Compound	Symmetry	Case	Theory	VBM depth below vacuum [eV]
Pb2Cd2SnSe5	R-3m	(11-20) surface, 6.3 Å film	r2SCAN meta-GGA	4.48